DFT results

Within r2SCAN on r2SCAN+rVV10 geometries, a surface O atom (bonded to Si, and to Si of the adsorbate; 0.1 Å above the adsorbate-free surface's top heavy atom) beside the adsorbed product of the step O-SiMe2(NMe2)* + H → O-SiMe2* + HNMe2 (earlier: SiMe2(NMe2)2 binds at O-H and loses NMe2 as HNMe2) on low-cristobalite SiO2 (101) facet terminated by single silanols at 4.9/nm² (adsorption density 0.61 nm⁻²) (remark: the product may have lower forms) is found to have a Bader effective charge of oxygen in the ground state of -1.63 e and a Bader charge of O with the core hole (hole charge included) of -0.92 e.
The point defect C(O) in β-gallia in No. 12 (net charge -2, at the O lattice position having 4 Ga atoms 1.87 to 2.07 Å away) was studied in r2SCAN meta-GGA, where its mean Bader charge on 2 O atoms at 3.1 Å from the defect centre equals -1.31 e and its mean Bader charge on 2 O atoms at 3.2 Å from the defect centre equals -1.31 e.
Within r2SCAN on r2SCAN+rVV10 geometries, a surface O atom (bonded to H and 2 Al, and to Sn of the adsorbate; donating 2 H bonds to O; 0.1 Å above the adsorbate-free surface's top heavy atom) beside intact adsorbed Sn(OMe)4 on hydroxylated α-Al2O3 (0001) facet with bridge-bonded OH at a surface concentration of 15.3/nm² (adsorption density 0.73 nm⁻²) is found to have a Bader effective charge of oxygen in the ground state of -1.43 e and a Bader charge of O with the core hole (hole charge included) of -0.94 e.
Interstitial N in monoclinic HfO2 in P21/c (charge -1, on the O site with 3 Hf at 2.04 to 2.14 Å) was studied in r2SCAN meta-GGA, where its Bader effective charge of an individual O atom at a distance of 4.3 Å from the defect center equals -1.36 e.
Within r2SCAN on r2SCAN+rVV10 geometries, an O atom (bonded to C and Hf, and to Mo of the surface) of intact adsorbed Hf(OMe)4 on Mo(110) surface with a 1/2 ML (2×1) oxygen overlayer in threefold sites (adsorption density 0.89 nm⁻²) is found to have a Bader effective charge of oxygen in the ground state of -1.21 e, a Bader charge of O with the core hole (hole charge included) of -0.74 e and a Bader electrons gained by the adsorbate upon core-hole creation (overestimates the charge transfer) of 0.38.
Within r2SCAN on r2SCAN+rVV10 geometries, a surface O atom (bonded to 2 Sn, and to Hf of the adsorbate; 0.1 Å below the adsorbate-free surface's top heavy atom; one of 2 alike) beside the adsorbed product of the step HfCl4 → HfCl3* + Cl* on SnO2(110) (rutile, clean surface) (adsorption density 0.78 nm⁻²) (remark: the product may have lower forms) is found to have a Bader effective charge of oxygen in the ground state of -1.26 e and a Bader charge of O with the core hole (hole charge included) of -0.78 e.
A surface O atom (bonded to 3 Zr; 1.9 Å below the surface's top heavy atom; one of 3 alike) of monoclinic ZrO2(-111) fluorinated to 18.0 F atoms/nm² was studied in r2SCAN on r2SCAN+rVV10 geometries (remark: the surface is metastable, as it has a lower form), where its Bader effective charge of oxygen in the ground state equals -1.26 e and its Bader charge of O with the core hole (hole charge included) equals -0.78 e.
An O atom (bonded to W, and to Al and Ru of the surface) of intact adsorbed WOCl4 on bare RuAl(110) (coverage 1.00 per nm²) was studied in r2SCAN on r2SCAN+rVV10 geometries (remark: at best metastable, as a reacted form is lower), where its Bader effective charge of oxygen in the ground state equals -1.13 e, its Bader charge of O with the core hole (hole charge included) equals -0.77 e and its Bader electrons gained by the adsorbate upon core-hole creation (overestimates the charge transfer) equals 0.81.
An O atom (in ClMoO2; bonded to Mo, and to In of the surface; one of 2 alike) of reacted MoO2Cl2 (split into ClMoO2 (on In and O) and Cl (on In)) on bare (111) surface of cubic bixbyite In2O3 (adsorption density 0.56 nm⁻²) was studied in r2SCAN on r2SCAN+rVV10 geometries (remark: other products may be lower), where its Bader effective charge of oxygen in the ground state equals -0.95 e, its Bader charge of O with the core hole (hole charge included) equals -0.62 e and its Bader electrons gained by the adsorbate upon core-hole creation (overestimates the charge transfer) equals 0.35.
Within r2SCAN meta-GGA, an additional O atom in a-Ru37Ta37N26 (in one cell, at the highest saddle of the easiest endless path, with nearby atoms Ta 2.02, Ru 2.03, Ru 2.05, Ta 2.16, Ta 2.53 Å away) (remark: a learned potential made the glass) is found to have an AIM charge of O of -1.19 e, an approx. partial volume V_O of 6.5 Å3 and a displacement of the most displaced host atom (N) of 1.04 Å.
An O atom (in HO2; bonded to H and O, and to Zn of the surface) of reacted H2O2 (split into HO2 (on Zn) and H (on O)) on bare a-InGaZnO4 surface (adsorption density 0.86 nm⁻²) was studied in r2SCAN on r2SCAN+rVV10 geometries (remark: one small patch, and a learned potential made the glass; other products may be lower), where its Bader effective charge of oxygen in the ground state equals -0.76 e.
An O atom (in CO; bonded to C) of reacted Mo(CO)6 (split into C5MoO5 (on Si) and CO (on Si)) on clean Si(100)-p(2×2) with buckled dimers (adsorption density 0.85 nm⁻²) was studied in r2SCAN on r2SCAN+rVV10 geometries (remark: other products may be lower), where its Bader effective charge of oxygen in the ground state equals -1.06 e.